Simulation summary

Compound & Symmetry & Method & Theoretical max. energy gap near E_F [eV] & Theoretical electronic gap between occupied and empty levels [eV] \\
\hline
triclinic Zn₂InAl₃O₈ & P1, #1 & HSE06@PBE & 4.133 & 4.133 \\